Simulation summary

According to a constant relaxation time in r²SCAN with spin-orbit coupling, hexagonal Li<sub>3</sub>P [P6<sub>3</sub>/mmc, No. 194] (temperature: 600, doping: 20) has a Seebeck coefficient with 10²⁰ electrons per cm³ at 600 K from the bands alone of -126 μV/K and a Seebeck coefficient with 10²⁰ holes per cm³ at 600 K from the bands alone of 271 μV/K. At the r²SCAN+rVV10 level, hexagonal Hg<sub>3</sub>SbS<sub>4</sub>Cl [P6<sub>3</sub>mc, No. 186] shows a calculated band gap of 1.66 eV. At the r²SCAN+D4 level, DySI [Pmmn] shows a lowest optical vibration at Γ of 38 cm⁻¹, a highest vibration at Γ, with the longitudinal shift of 334 cm⁻¹ and a least principal static permittivity of 5.20. According to r²SCAN, quasi-harmonic to first order, trigonal Ba<sub>2</sub>H<sub>3</sub>Br [P-3m1, No. 164] has a mean linear thermal expansion at 300 K by r2SCAN of 24.2 10⁻⁶/K and a mean Grüneisen parameter at 300 K by r2SCAN of 1.64. At the at 0 K, r²SCAN level, SrTe2O6 [P3] shows a largest clamped Pockels coefficient r of 11.77 pm/V, a clamped n³r in the best direction of 95.2 pm/V and a largest clamped n³r over the permittivity along the field of 4.36 pm/V. At the PBE level, Ba2GaH6(BH4) [R3m] shows a formation energy of -0.32 eV/atom. At the r²SCAN level, Na2SrTa2O7 [I4/mmm] shows a density of 6.41 g/cm³, an energy above competing phases of 20 meV/atom and a cohesive energy of 6.26 eV/atom. At the G0W0 from r²SCAN (with r²SCAN's spin-orbit coupling added) level, MgTeCl6 [R3] (gap: G0W0, wavelength: 230, thickness: 500) shows a calculated band gap with spin-orbit coupling of 4.63 eV and a calculated excess of the least direct gap over the band gap with spin-orbit coupling of 0.03 eV. According to r²SCAN, cubic Zr<sub>8</sub>P<sub>7</sub> (zirconium phosphide) [Fm-3m, No. 225] has a formation energy of -1.41 eV/atom. At the r²SCAN+rVV10 level, monoclinic Nb<sub>5</sub>Sb<sub>2</sub>Te<sub>2</sub> [C2/m, No. 12] shows a formation energy of -0.43 eV/atom. At the r²SCAN+D4 level, hexagonal LaHI<sub>2</sub> [P6<sub>3</sub>/mmc, No. 194] shows a formation energy of -1.53 eV/atom. At the r²SCAN level, tetragonal Na<sub>4</sub>Tl<sub>15</sub>Te<sub>20</sub> (sodium thallium telluride) [I4, No. 79] shows a formation energy of -0.35 eV/atom.